Simulation summary

When P-6m2 WN(10-12) on I41/a BaWO4(001) is calculated with r²SCAN+rVV10 (remark: this method failed a lab check: work of separation), the W$_{sep}$ is 2.13 J/m^2.
When Ca-terminated orthorhombic perovskite-type calcium stannate (010) covered by lead(111) is calculated with r²SCAN+rVV10 (remark: this method failed a lab check: a work of adhesion's change between two substrates), the W$_{sep}$ is 0.58 J/m^2, the work of adhesion (capped at twice the metal surface energy) is 0.58 J/m^2 and the Young contact angle θ$_{Y}$ is 76 deg.